Computed values

a-In–Ga–Zn–O with cation ratio In:Ga:Zn = 1:4:1, O atom (bonded to 3 Ga at 1.80 to 2.03 Å), defect-free, quenched sample 6 | LAK on r2SCAN geometries (remark: such values missed their lab check; a learned potential made the glass) | C_Q (e²qQ/h) of ¹⁷O: 4.50 MHz
amorphous Ga2O3, O atom (bonded to 3 Ga; 2.38 Å from the defect) at an O vacancy with one H 2.1 Å away (charge -1; as H on metal; the missing O was bonded to 3 Ga; the metals nearest to the vacant site are Ga at 1.4 Å, Ga at 1.6 Å, Ga at 2.2 Å, Ga at 3.2 Å and Ga at 3.6 Å) | r2SCAN (remark: such values missed their lab check; a learned potential made the glass; metals trap two of the electrons) | C_Q (e²qQ/h) of ¹⁷O: 4.74 MHz | asymmetry parameter of the nuclear quadrupole interaction: 0.80
indium zinc oxide (amorphous, 1 In per 2 Zn), O atom (bonded to 2 In and 2 Zn at 1.99 to 2.20 Å), defect-free, quenched sample 5 | LAK on r2SCAN geometries (remark: such values missed their lab check; a learned potential made the glass) | C_Q (e²qQ/h) of ¹⁷O: -1.96 MHz
indium gallium oxide (amorphous, 1 In per 5 Ga), O atom (bonded to 1 In and 2 Ga; 3.66 Å from the defect) at an O vacancy holding one H (charge +1; as H on metal; the missing O was bonded to 3 Ga; nearest metals Ga at 1.9 Å, Ga at 2.2 Å, Ga at 2.5 Å, Ga at 3.4 Å and Ga at 3.4 Å) | LAK on r2SCAN geometries (remark: such values missed their lab check; a learned potential made the glass; includes a lasting rearrangement of the glass) | C_Q (e²qQ/h) of ¹⁷O: 5.45 MHz